Calculated properties

HSE06-D3(BJ)//r2SCAN+rVV10 gives the reaction SnH4(g) + H* → SnH3* + H2(g) (exchange with a surface group; the two bonds swap partners) at a surface Ge atom on hydrogen-passivated germanium (001) surface with 2×1 periodicity (in-plane supercell area 2.56 nm²) (remark: not checked against measurements) an activation barrier (from the adsorbed state) of 1.70 eV, a transition-state energy (relative to the separated reactants) of 1.32 eV, a reverse barrier (from the adsorbed products) of 2.12 eV and an overall barrier (largest rise from any state to a later one, desorption included) of 1.70 eV.
HSE06-D3(BJ)//r2SCAN+rVV10 gives the reaction SiH2* → SiH* + H* (decomposition of an adsorbed fragment; the group's H moves to a surface Ge atom that is two bonds from its site) bridging the two atoms of one dimer (Ge and Sn) on otherwise clean germanium (001)-(2×1) surface (in-plane supercell area 2.56 nm²) (remark: r2SCAN+rVV10 missed its lab check on barriers; the surface rearranged as it relaxed) an activation barrier (largest rise from a minimum to a saddle) of 1.30 eV.
HSE06-D3(BJ)//r2SCAN+rVV10 with a CCSD(T) cluster correction gives the etch step (*CH2)Si(CH3)3 + HF(g) + H2O(g) → *CH3 + H2O(g) + SiF(CH3)3(g) (HF breaking the last Si-C back bond, with H2O as the proton's relay) on α-cristobalite SiO2(101) with 4.9 single silanols per nm² (1.63 nm² cell) (remark: r2SCAN+rVV10 missed its lab check on barriers) an activation barrier (from the adsorbed state) of 1.88 eV, a transition-state energy (relative to the separated reactants) of 0.62 eV, a reverse barrier (from the adsorbed products) of 2.61 eV and an overall barrier (largest rise from any state to a later one, desorption included) of 1.88 eV.
RPBE//r2SCAN+rVV10 predicts that the reaction Cl* + AlMe2* → AlMe2Cl (ligand's removal by a reducing agent's fragment; following AlMe2Cl → AlMe2* + Cl*; the grafted Al is bonded to four W of the surface) on bare W(110) (1.13 nm² cell) (remark: not checked against measurements; the starting surface has a lower form) has an activation barrier of 0.35 eV and an overall barrier (largest rise from any state to a later one, desorption included) of 1.24 eV.
r2SCAN+rVV10 predicts that the reaction O-H* + O-Zr(NMe2)3* → (O)2Zr(NMe2)2* + HNMe2 (later ligand exchange; following O-H* + Zr(NMe2)4 → O-Zr(NMe2)3* + HNMe2; the grafted Zr is bonded to two O of the surface) on hydroxylated (1̄11) surface of monoclinic HfO₂, bearing 2.3 terminal and 2.3 bridging OH groups per square nanometre (in-plane supercell area 1.31 nm²) (remark: this method missed its lab check on barriers) has an activation barrier of 1.24 eV.
HSE06-D3(BJ)//r2SCAN+rVV10 gives the ligand transfer O* + BF3 → O-BF2* + F*, which hands F to a top Zn atom (originally bonded to 3 O) on clean w-ZnO(101̄0) (1.34 nm² slab cell) (remark: not checked against measurements; a higher saddle may lie on the way) an activation barrier (from the adsorbed state) of 0.58 eV.
rev-vdW-DF2//r2SCAN+rVV10 gives the reaction MoCl5 → MoCl4* + Cl* (dissociative adsorption) on bare Pd(111) (1.05 nm² cell) (remark: r2SCAN+rVV10 missed its lab check on barriers; its electronic state is in doubt) an activation barrier (from the adsorbed state) of 0.10 eV, a transition-state energy (relative to the separated reactants) of -3.13 eV and a reverse barrier of 0.18 eV.
HSE06-D3(BJ)//r2SCAN+rVV10 with a CCSD(T) cluster correction gives the etch step H(g) → H (on the site's neighbour Si), with none of the surface's bonds parted (the first reaction of H• near the Si-Si back bond of (*Si)2SiCl2; once the site has reacted with 1 Cl2) on Si₀.₅Ge₀.₅(100)-2×1 with one Cl saturating the dangling bond of each dimer atom (near the site: one Si that starts bonded to Si at 2.33, Si at 2.35, Si at 2.35 and Ge at 2.41 Å, 1.22 nm² cell) (remark: this method missed its lab check on barriers; another bond may react more easily; includes the strain of a crowded layer; one random arrangement of the alloy; semilocal DFT tends to lower or remove radicals' barriers; the saddle may be that of another motion) an activation barrier (from the adsorbed state) of 0.15 eV, a transition-state energy (relative to the separated reactants) of 0.13 eV and an overall barrier (largest rise from any state to a later one) of 0.15 eV.